First-principles data

DFT-PBEsol run on AgPb3 (Fm-3m) finished: calculated band gap E_g = 0.00 eV
DFT-PBEsol run on cubic SrTiO3, Mg_Sr defect, 1 of 7 replaced finished: ΔE_sub = 3.33 eV
CHGNet 0.3.0 (machine-learned potential) run on CoCuRh4O8 (F-43m) finished: volume = 11.4 Å³ per atom
DFT-HSE06 run on Bi6Te6SeS2, 2D form finished: E_vac − E_CBM = 4.38 eV
r²SCAN+rVV10 run on Co3S4 (I4_1/amd) finished: D(E) averaged from about 0.4 eV below to about 0.4 eV above E_F = 0.626 states/eV per atom
DFT-PBE run on ordered Mg0.5Zn0.5O (Cmmm), Li_i^× defect, 32-atom host supercell, chemical potentials taken from the elemental phases finished: ΔE_f = 0.22 eV
DFT-PBE run on Ga3Al5Sb8 (Cm) finished: volume = 30.2 Å³ per atom
PET-OMAD-S+D3(BJ) (machine-learned potential) run on CaGaGeH (P3m1), Vac_H^× defect, 36-atom host supercell, chemical potentials taken from the elemental phases finished: ΔE_f = 0.47 eV
PET-OMAD-S+D3(BJ) (machine-learned potential) run on ordered In0.5Ga0.5Se0.5Te0.5 (P3m1) finished: enthalpy of formation = -0.32 eV/atom
DFT-PBE run on MnP-type WP (1 0 0), 8.5-Å-thick slab finished: D(E) averaged from about 0.2 eV below to about 0.2 eV above E_F = 0.563 states/eV per atom
DFT-HSE06 run on In6TeSe2S3 (Cm) finished: calculated band gap E_g = 1.14 eV
DFT-PBE run on Co3Ni3Sb2 (P4mm), Cu_Ni defect (next to 4 Co, 4 Ni and 4 Sb), 16.7% Cu-doped finished: D(E) averaged from about 0.4 eV below to about 0.4 eV above E_F = 0.829 states/eV per atom, net spin magnetic moment per cell = 2.212 Bohr magnetons, maximum site-projected spin moment = 0.657 Bohr magnetons
WC run on TaOs2Al (Fm-3m), Ga_Al defect, 1 of 8 replaced (remark: doubtful: it includes the strain energy of another functional's geometry) finished: ΔE_sub = 0.88 eV
DFT-PBE run on RhPtAl2 (1 1 0) (P4/mmm), 11.0-Å-thick slab finished: D(E) averaged from about 0.2 eV below to about 0.2 eV above E_F = 0.368 states/eV per atom
revPBE run on Sc2Se2Te (R3m), neutral Se vacancy (3-fold site), under -1% of biaxial strain in the (0001) plane, 35-atom cell (remark: doubtful: the moment doesn't fit the electron count, so bands are partly filled on this k-mesh) finished: net spin magnetic moment per cell = 0.750 Bohr magnetons, maximum site-projected spin moment = 0.215 Bohr magnetons
DFT-PBEsol run on Sc2GaN3 (P-3m1) finished: a = 3.128 Å, unit-cell edge length c = 7.503 Å, theoretical density = 5.267 g/cm^3, average nearest-neighbor distance = 2.185 Å, minimum nearest-neighbour distance = 2.157 Å
DFT-r2SCAN run on CaBrCl (1 1 0) (P2/m), 7.1-Å-thick slab finished: average nearest-neighbor distance = 2.713 Å, extent of the slab's atomic coordinates along the surface normal = 5.783 Å, minimum nearest-neighbour distance = 2.639 Å
DFT-r2SCAN run on γ-CuI (F-43m), neutral Cu vacancy, 32-atom cell, I-rich finished: ΔE_f = -1.08 eV
PBE+D3(BJ) run on SbVS4 (P-6m2), Hg_Sb defect, 1 of 4 replaced finished: a = 3.375 Å, unit-cell edge length c = 11.32 Å, average distance from the dopant site to its 6 nearest neighbors = 2.634 Å, ΔV/V (per-atom volumes) = -3.481 %
DFT-PBE run on BaMg2P2 (11-20) (P-3m1), 11.0-Å-thick slab finished: average nearest-neighbor distance = 2.703 Å, extent of the slab's atomic coordinates along the surface normal = 8.887 Å, minimum nearest-neighbour distance = 2.530 Å
DFT-PBE run on Mo3Te5Se, sheet (remark: doubtful) finished: E_vac − E_CBM = 3.87 eV
optB88-vdW run on orthorhombic GeS, 2D form, 4 monolayers finished: cleavage energy E_cl = 0.59 J m⁻²
DFT (LDA) run on L11 PtCu (R-3m), (10-10) surface, 6.3 Å film finished: work function = 5.34 eV
PBE0@PBE run on SrPbCl4, thin (11-20)-oriented layer, slab thickness ca. 8 Å, Miller indices {110} in the underlying cubic lattice, Ca substitution at the outermost Pb positions finished: calculated band gap E_g = 6.05 eV